Compound	Space group	System	Method	Remark	Result
Zn3BiI3	Pm	on the lattice of Zn3SbI3	PBEsol	-	theoretical minimum direct band gap 0.268 eV
strontium gallium aluminum telluride SrGaAlTe4	P4/nbm, #125	-	WC	-	theoretical minimum direct band gap 0.962 eV
potassium lanthanum oxide KLaO2	R-3m, #166	at 7.5 GPa	AM05	-	theoretical minimum direct band gap 3.606 eV
potassium gold iodide KAuI2	P6_3/mmc, #194	-	HISS+SOC	-	theoretical minimum direct band gap 4.190 eV; directional harmonic mean hole mass ⟨1/mh*⟩⁻¹ 1.186 m₀; polycrystalline shear modulus in the Voigt-Reuss-Hill approximation 1.27 GPa; Young's modulus (Voigt–Reuss–Hill average) 3.60 GPa; elastic constant C11 7.33 GPa; elastic constant C12 4.80 GPa
KNO3	R3m, #160	-	r²SCAN	-	theoretical minimum direct band gap 3.523 eV
AcLaLi4K2As4	C2/m, #12	+1% biaxial strain in the (001) plane	optB86b-vdW	-	theoretical minimum direct band gap 1.014 eV
corundum-type Ti2O3	R-3c	-	HSE06	doubtful	theoretical minimum direct band gap 0.479 eV
Cd2SnO4	Imma	on the lattice of Mg2SnO4	PBE0	-	theoretical minimum direct band gap 3.202 eV
RbBrF6	R-3m	-1.5% biaxial strain in the (10-10) plane	TPSSh	-	theoretical minimum direct band gap 4.982 eV
Zn3MgSe3Te	P3m1, #156	-	TPSSh	-	theoretical minimum direct band gap 1.386 eV
scandium indium nitride ScInN2	C2/m, #12	-	DD-r²SCANH	-	theoretical minimum direct band gap 2.538 eV
lithium tantalum osmium germanide LiTaOsGe	F-43m, #216	on the lattice of LiTaOsSi	HSE06	-	theoretical minimum direct band gap 2.324 eV